DFT results

Within HSE06, interstitial Au in alpha-quartz SiO2 (P3221) (charge +2, spin 1/2, about C2 symmetry, nucleus: O with 2 Si at 1.57 to 1.64 Å, 4.17 Å from the atom with the most spin, mean of 2 alike) is found to have an a_iso(¹⁷O) of -0.42 MHz, an anisotropic ¹⁷O hyperfine coupling constant b (A∥ = a + 2b) of -1.11 MHz, a ¹⁷O CQ of -5.32 MHz, an asymmetry parameter η of 0.14, a N↑ − N↓ in the atom's Voronoi cell of 0.006 electrons and a p-orbital spin population in the atom's PAW sphere of 0.005 electrons. An O atom (bonded to 3 In at 2.08 to 2.22 Å) in non-crystalline In₂O₃ (non-defective cell, melt-quench realization 4) was studied in r²SCAN (remark: such values missed their lab check; a learned potential made the glass), where its NQCC C_Q for ¹⁷O equals 4.18 MHz and its electric field gradient asymmetry parameter equals 0.40. the reaction SiH3Cl(g) → 3/4 Si(s) + 1/4 SiCl4(g) + 3/2 H2(g) was studied in r2SCAN+rVV10//rev-vdW-DF2 (remark: not checked against measurements), where its E_elec(products) − E_elec(reactants) equals -0.18 eV, its reaction free energy at 200 °C with each gas at 1 bar equals -0.50 eV, its reaction free energy at 300 °C with each gas at 1 bar equals -0.56 eV and its reaction free energy at 400 °C with each gas at 1 bar equals -0.62 eV. An N atom (bonded to 5 Mo of the surface) of reacted NF3 (split into N (on Mo) and 3 × F (on Mo)) on p(2×1)-O/Mo(110) (0.5 ML, threefold hollow) (adsorbate coverage of 0.89 per nm²) was studied in r2SCAN ΔSCF on r2SCAN+rVV10 geometries (remark: its lab check passed, but had no case like this; other products may be lower), where its N 1s core-level binding energy relative to EF (calibrated against one experimental peak) equals 397.33 eV. bare tetragonal W2N(001), of the β-Mo2N type was studied in r2SCAN+rVV10 (remark: the surface is metastable, as it has a lower form), where its vacuum work function equals 3.88 eV. H₃PO₄ attack on cluster-modeled low-k organosilicate (Si(OSiH₃)₂(CH₃)-OSiH₃) in water with Si-O bond rupture (3 added explicit waters, c(etchant) = 1 mol/L, along the associative path) was studied in ωB97M-V/C-PCM//B3LYP-D4 (remark: this method missed its lab check), where its Gibbs energy change ΔG for forming the prereaction complex from the separated reactants at 25 °C equals 29.9 kJ/mol, its Gibbs free energy of the intermediate (adduct) relative to the separated reactants at 25 °C equals 95.3 kJ/mol, its Gibbs energy of the Si–O cleavage/H-transfer transition state TS2 at 25 °C relative to the reactants at infinite separation equals 93.5 kJ/mol and its product-complex free energy at 25 °C, referenced to the free reactants equals 21.6 kJ/mol. Within r2SCAN+rVV10//rev-vdW-DF2, the elementary step AlH₂(CH₂CHCH₂)* → AlH₂* + CH₂CHCH₂* on IrAl(110) with mixed Al/Ir termination (remark: the same calculation in rev-vdW-DF2 missed its lab check; a bond is so stretched that an adsorbate may be little more than its pieces; the barrier may be far too high, as the path may not begin at the reactant's lowest pose; an earlier saddle may be higher) is found to have a forward barrier Ea,fwd, referenced to the adsorbed reactant of 1.53 eV. the aqueous conversion of [Zn(C6H6O7)(H2O)3] (octahedral, singlet, ligand bound by 1 alcohol OH and 2 carboxyl O, protonated at carboxyl O and coordinated alcohol O) to [Zn(C6H6O7)(H2O)4] (octahedral, singlet, ligand bound by 1 alcohol OH and 1 carboxyl O, protonated at carboxyl O and coordinated alcohol O) (balanced by liquid water; ligand, in any protonation state: citrate) was studied in PBE0-D3(BJ)/SMD//B3LYP-D4 with no outer waters (remark: not checked against measurements), where its standard free energy change ΔG° at 25 °C equals 6.7 kJ/mol. Within rev-vdW-DF2, CCHCHCHC adsorbed on N-precovered Ru(0001) with 3.9 N atoms per nm² (slab cell with a surface area of 1.02 nm²) (remark: the layer rearranges into a higher form than its reference, and a lower one may exist; the search may have missed a lower arrangement of the layer) is found to have a q_ads (Bader) of -0.89 e, a ΔΦ (after minus before adsorption) of -0.60 eV and a maximum harmonic vibrational wavenumber of the adsorbate of 3069 1/cm. Within r²SCAN, a vanadium substitutional on B in c-BN (most stable geometry for each charge state) (remark: not checked against measurements) is found to have a relaxation volume ΔV_rel of the -1 charge state, Fermi energy at the valence band edge of 12.3 Å³, a relaxation volume in charge state -1 with the Fermi level at the conduction band minimum of 11.8 Å³, a strain derivative of the defect formation energy, dE_f/dε, for biaxial tension in the (001) plane, q = -1, EF at the VBM of -473 meV/%, a rate of change of the formation energy with uniaxial-stress tensile strain along [110], q = -1, Fermi energy at the valence band edge, lowest value over orientations of -257 meV/% and a max. dE_f/dε over orientations (uniaxial stress ∥ [110], tensile ε > 0, q = -1, EF = E_VBM) of -219 meV/%. Within r²SCAN, the point defect Au_Ti in rutile (TiO₂) is found to have a dNN(Au–O) at q = -2 of 2.08 Å, a gold displacement from the lattice site in the -2 charge state of 0.00 Å, a dNN(Au–O) at q = -3 of 2.12 Å and a gold displacement from the lattice site in the -3 charge state of 0.01 Å. SiCl overlayer on tetragonal WSi₂(112) with Si termination (slab cell with a surface area of 1.24 nm²) was studied in rev-vdW-DF2, where its work function of the adsorbate-covered surface at 0.8 per nm² equals 4.72 eV, its q_Bader per adsorbate (average, 0.8 nm⁻²) equals -0.08 e, its work function of the adsorbate-covered surface at 3.2 per nm² equals 5.25 eV, its q_Bader per adsorbate (average, 3.2 nm⁻²) equals -0.05 e, its work function of the adsorbate-covered surface at 8.0 per nm² equals 5.68 eV and its q_Bader per adsorbate (average, 8.0 nm⁻²) equals -0.02 e. The reaction Si-N + H2O → Si-OH + H-N of one molecule with one Si-N bond in non-crystalline SiOCN with 11 atom % H (represented by Si₄₀O₄₀N₁₈C₁₀H₁₄) (one representative 1.73 Å bond forming Si–N–Si angles of 116° and 118°, with 2 O, 1 N and 1 C ligands on the attacked Si and 3 Si on the leaving N) was studied in transition-state theory on r2SCAN+rVV10 (remark: not checked against measurements; the glass is a bond-switching model; the attacked bond doesn't fully break; a higher saddle may lie on the way; no tunnelling or back reaction), where its log₁₀ A (pre-exponential factor A in s⁻¹, with zero-point correction, 25 °C) equals 12.4, its log10 of the rate constant in s⁻¹ from the pre-reaction complex at 400 °C equals -4.4, its log10 of the rate in s⁻¹, normalized per bond, at the equilibrium gas loading for 1 bar and 400 °C equals -6.7, its log₁₀ A (pre-exponential factor A in s⁻¹, with zero-point correction, 400 °C) equals 11.5, its log10 of the rate constant in s⁻¹ from the pre-reaction complex at 900 °C equals 2.1 and its log10 of the rate in s⁻¹, normalized per bond, at the equilibrium gas loading for 1 bar and 900 °C equals -1.7. an adlayer of CH₃CH(CH₂)CH₃ on the Al termination of Al₃Ti(110) (slab cell with a surface area of 1.4 nm²) was studied in rev-vdW-DF2 (remark: not checked against measurements; at best metastable in rev-vdW-DF2; may be far too high, as forms that rebuild the surface were set aside), where its mean reaction energy per adsorbate for forming the adlayer from CH₄(g) and H₂(g), at 6.4 nm⁻² equals 3.22 eV. one Sb atom on free-standing monolayer 1T-PtSe2 with one Se vacancy in the upper face (where it lands from above) was studied in r2SCAN+rVV10, where its Bader charge of Sb equals 0.72 e, its local magnetic moment on the Sb atom from Hirshfeld partitioning equals 0.12 μB, its net magnetic moment (spin) equals 1 μB and its minimum Sb–Pt separation equals 2.61 Å. A Ga atom (bonded to 4 O at 1.83 to 1.88 Å) in amorphous phase of In-Ga-Zn-O with 1:3:2 cation stoichiometry (non-defective cell, melt-quench realization 3) was studied in LAK on r2SCAN geometries (remark: such values missed their lab check; a learned potential made the glass), where its ⁷¹Ga quadrupolar coupling constant C_Q equals 20.1 MHz.